Computed values

G₀W₀@r2SCAN gives Bi<sub>3</sub>Sb<sub>2</sub>Te<sub>2</sub> (C2/m) a lifetime of electrons at 2 eV by G0W0 of 12.2 fs, an inelastic mean free path of electrons at 2 eV by G0W0 of 7.8 nm, an inelastic mean free path of electrons at 5 eV by G0W0 of 1.37 nm, a lifetime of holes at 2 eV by G0W0 of 5.4 fs and an inelastic mean free path of holes at 2 eV by G0W0 of 3.1 nm.

r2SCAN gives PtTe2 (P-3m1) (no spin) a density of 9.52 g/cm³, a cohesive energy of 3.84 eV/atom and a states at Fermi level of 0.383 per eV per atom. Measurements on PtTe2 (moncheite, P-3m1) find a density of 10.16 g/cm³.

HSEsol predicts that MgHgSe2 (I-42d) has a volume of 27.0 Å³/atom.

anisotropic Eliashberg theory in r2SCAN predicts that BaIn<sub>2</sub>Mg<sub>5</sub> (Immm) (spin-orbit: if heavy) has a superconducting temperature by anisotropic Eliashberg theory in r2SCAN, with any correction for spin-orbit coupling of 0.0 K.